Calculated properties

1. *CH2C(O)CHC(O)O + *O → *CHC(O)CHC(O)O + *OH on Pt(111): harmonic transition-state theory on optB88-vdW//rev-vdW-DF2 (remark: the same calculation in rev-vdW-DF2 missed its lab check on barriers) log10 of the forward rate constant in s⁻¹ at 200 °C, per site at unit coverages -2.7, log10 of the forward rate constant in s⁻¹ at 300 °C, per site at unit coverages 0.0, log10 of the forward rate constant in s⁻¹ at 400 °C, per site at unit coverages 2.0, log₁₀(k_−1/s⁻¹), reverse step, per site with θ = 1 for each reacting adsorbate, T = 300 °C 3.0
2. w-AlN:Y with Y at 33.3% of cation sites, (0001) film, equibiaxial strain -3%, one SQS realization (Al32Y16N48), lowest unconstrained path found for polarization switching in 48 f.u.: r²SCAN+rVV10 (remark: not checked against measurements; the path passes a structure below both polar states) polarisation switching barrier 19.9 meV per formula unit